Calculations on Pb₂Na₂TeSe₂ (R3m) with r²SCAN+rVV10 yield a mass density of 6.05 g cm⁻³, a decomposition energy (negative if stable) of 55 meV/atom and a cohesive energy of the solid of 3.15 eV/atom. With r²SCAN, we obtain for Ta₂ZnO₆ (P3̄1m) a mass density of 8.40 g cm⁻³, a decomposition energy (negative if stable) of 50 meV/atom and a cohesive energy of the solid of 6.57 eV/atom. Calculations on OsC₃O₃F₂ (P3₁) with r²SCAN yield a mass density of 2.87 g cm⁻³ and a cohesive energy of the solid of 5.80 eV/atom. Calculations on TaSnS₂ (R3̄m) with PBEsol yield a mass density of 7.35 g cm⁻³, a decomposition energy (negative if stable) of 61 meV/atom and a total density of states (TDOS) at EF of 0.45 per eV per atom. Experimentally, TaSnS2 (P63/mmc) has a density of 7.31 g/cm³ (density from cell, neutron powder diffraction). With r²SCAN, we obtain for TiGe2 (Cmcm) a mass density of 6.65 g cm⁻³, a decomposition energy (negative if stable) of 39 meV/atom, a cohesive energy of the solid of 4.55 eV/atom and a total density of states (TDOS) at EF of 0.26 per eV per atom. In experiments on TiGe2 (TiSi2 type, Fddd), the density is 6.69 g/cm³ (X-ray). Calculations on Ga₁₀Ru₁₂Ta₃Ge (Amm2) with r²SCAN yield a mass density of 11.42 g cm⁻³. Calculations on Sn₂Ti₄N₃ (P3̄m1) with r²SCAN yield a mass density of 6.23 g cm⁻³, a decomposition energy (negative if stable) of 95 meV/atom, a cohesive energy of the solid of 5.70 eV/atom and a total density of states (TDOS) at EF of 0.61 per eV per atom. With r²SCAN+U, we obtain for rock-salt MnO (Fm3̄m) a mass density of 5.38 g cm⁻³ and a decomposition energy (negative if stable) of -60 meV/atom. When it is measured, the density is 5.364 g/cm³ (manganosite, printed as specific gravity). With r²SCAN, we obtain for V2Pd2N (R-3m) a mass density of 8.86 g cm⁻³, a decomposition energy (negative if stable) of 49 meV/atom, a cohesive energy of the solid of 5.15 eV/atom and a total density of states (TDOS) at EF of 0.91 per eV per atom. Calculations on weberite-type Ag₂Te₂O₇ with r²SCAN yield a mass density of 6.84 g cm⁻³, a decomposition energy (negative if stable) of -1 meV/atom and a cohesive energy of the solid of 3.51 eV/atom. With r²SCAN, we obtain for TaMgLaSrO₆ (Pc) a mass density of 6.90 g cm⁻³, a decomposition energy (negative if stable) of -10 meV/atom and a cohesive energy of the solid of 6.65 eV/atom. With r²SCAN, we obtain for La₃CBi (Pnma) a mass density of 7.39 g cm⁻³, a decomposition energy (negative if stable) of 6 meV/atom, a cohesive energy of the solid of 5.00 eV/atom and a total density of states (TDOS) at EF of 0.35 per eV per atom. With r²SCAN, we obtain for GaNi₂Si₃ (C222₁) a mass density of 5.79 g cm⁻³, a decomposition energy (negative if stable) of 65 meV/atom, a cohesive energy of the solid of 4.67 eV/atom and a total density of states (TDOS) at EF of 0.15 per eV per atom. With r²SCAN, we obtain for GaNi₄N (Cmmm) a mass density of 8.44 g cm⁻³, a decomposition energy (negative if stable) of 93 meV/atom, a cohesive energy of the solid of 4.50 eV/atom and a total density of states (TDOS) at EF of 0.57 per eV per atom. With r²SCAN+rVV10, we obtain for CdK₆As₂Se (R3̄m) a mass density of 2.56 g cm⁻³, a decomposition energy (negative if stable) of 7 meV/atom and a cohesive energy of the solid of 2.32 eV/atom. Calculations on Y₂BaO₂ (I4/mmm) with r²SCAN+rVV10 yield a mass density of 4.01 g cm⁻³, a decomposition energy (negative if stable) of 85 meV/atom, a cohesive energy of the solid of 5.85 eV/atom and a total density of states (TDOS) at EF of 0.49 per eV per atom.